DFT results

tantalum at a coherent Σ3 (111)[1-10] twin boundary in face-centered cubic rhodium, substituted for Rh, areal solute concentration 3.2 atoms/nm² by LAK + Landauer transport (remark: the same calculation in r2SCAN missed its lab check on pure metals' clean boundaries; may not be converged) -> specific resistance added to the clean boundary's 0.166 fΩ m², specific resistance 0.233 fΩ m², mean electron reflection probability 34.3 %, Landauer conductance per area 1.469 ×10¹⁵ S/m²
Mo solute at the Σ9 (114)[1-10] STGB in bcc W, substituted for W, areal solute concentration 4.69 atoms/nm² by PBEsol+SOC + Landauer transport (remark: the same calculation in r2SCAN missed its lab check on pure metals' clean boundaries; may not be converged) -> specific resistance added to the clean boundary's -0.030 fΩ m², specific resistance 1.57 fΩ m², mean electron reflection probability 55.9 %, Landauer conductance per area 0.3559 ×10¹⁵ S/m²
W at the Σ5 (001) twist grain boundary in fcc Ir, substituting for Ir, 1.35 solute atoms per nm² by r2SCAN + Landauer transport (remark: this method missed its lab check on pure metals' clean boundaries; may not be converged) -> specific resistance added to the clean boundary's 0.061 fΩ m², specific resistance 0.665 fΩ m², mean electron reflection probability 57.4 %, Landauer conductance per area 0.8634 ×10¹⁵ S/m²
Mn at the symmetric Σ9 (114)[1-10] tilt GB in Cu (fcc), substituted for Cu, areal solute concentration 0.92 atoms/nm² by LDA + Landauer transport (remark: the same calculation in r2SCAN missed its lab check on pure metals' clean boundaries; a lower structure may exist; what a magnetic solute adds depends strongly on the functional; may not be converged) -> specific resistance added to the clean boundary's 0.044 fΩ m², specific resistance 0.159 fΩ m², mean electron reflection probability 15.3 %, Landauer conductance per area 0.9627 ×10¹⁵ S/m²
θ-CuAl2 (112)[1-10] symmetric tilt grain boundary with Ru replacing Cu, boundary loaded with 1.21 solute atoms per nm² by PBEsol + Landauer transport (remark: the same calculation in r2SCAN missed its lab check on pure metals' clean boundaries; may include another fault beside the boundary; a lower structure may exist; may not be converged) -> specific resistance added to the clean boundary's 0.128 fΩ m², specific resistance 0.644 fΩ m², mean electron reflection probability 39.8 %, Landauer conductance per area 0.6186 ×10¹⁵ S/m²